First-principles data

* AlLiP2S6, two-dimensional (2D) nanosheet: PBEsol+D3(BJ) ionization potential 6.50 eV
* (010) Hg2MgS3 surface (space group Imm2, #44), thickness t = 12.3 Å: HISS ionization potential 6.98 eV
* (100) RhAsTe surface (space group Pca2_1, #29), thickness t = 9.2 Å: HSE ionization potential 5.11 eV
* BeAg2SnS4 (space group I-42m), (100) surface, 5.2 Å film: mBEEF ionization potential 5.81 eV
* (100) SnSe3 surface (space group P2_1/m, #11), thickness t = 5.6 Å: rev-vdW-DF2 ionization potential 4.93 eV
* (110) ScRbO2 surface (space group I-42d, #122), thickness t = 10.5 Å: HSE ionization potential 5.17 eV
* PdP2S6 (space group C2, #5), two-dimensional (2D) nanosheet, 2L: DFT-LDA ionization potential 6.11 eV
* (10-10) hexagonal BaBr2 surface (space group P-62m, #189), thickness t = 14.6 Å: GGA-PBEsol ionization potential 6.49 eV
* Li2SeI6 (space group R-3), sheet, 1 layer: DFT-LDA ionization potential 6.49 eV
* BiLaO4, (001) slab, around 10 Å in thickness, indices relative to the ordered structure's axes: HSE ionization potential 6.75 eV
* InBiS (space group C2/m), sheet, 5 layers: rVV10 ionization potential 4.84 eV
* Mg2ZnSSe2 (space group Cmc21), (100) surface, 18.5 Å film: HSE ionization potential 6.69 eV
* Zr4S5SeTe2 (space group Pm, #6), two-dimensional (2D) nanosheet, 2L: r2SCAN+SOC (remark: doubtful) ionization potential 5.29 eV
* (010) YbH2O2Cl surface (space group P2_1/m, #11), thickness t = 5.3 Å: r²SCAN (remark: 4f levels left out) ionization potential 7.55 eV
* (010) Ga5NPAs3 surface (space group Imm2, #44), thickness t = 7.6 Å: HSE ionization potential 5.18 eV
* (101) AlAgSe2 surface (space group P4_2/m, #84), thickness t = 8.6 Å: HSEsol ionization potential 6.50 eV
* (110) ZnMgS2 surface (space group I-42d, #122), thickness t = 9.8 Å: BLYP ionization potential 5.91 eV
* (010) Pb3S2Se surface (space group P2_1/m, #11), thickness t = 12.0 Å: HSE ionization potential 4.74 eV
* (100) Ag2Pt5Mg surface (space group I4/mmm, #139), thickness t = 3.9 Å: r2SCAN+SOC ionization potential 4.88 eV
* (010) ZnBeSe2 surface (space group Pmc2_1, #26), thickness t = 6.6 Å: TASK ionization potential 6.00 eV
* (010) In2B2As3Sb surface (space group Cm, #8), thickness t = 3.7 Å: HSEsol (remark: doubtful: this k-mesh is coarse for a metal) ionization potential 5.37 eV
* SnSSe (space group P2/m), sheet, 2 layers: HSEsol ionization potential 6.73 eV
* (010) Ga2SSeTe surface (space group Cm, #8), thickness t = 7.8 Å: r²SCAN ionization potential 5.87 eV
* (010) BaN3Cl surface (space group P2_1/m, #11), thickness t = 6.7 Å: PBEsol+D3 ionization potential 5.52 eV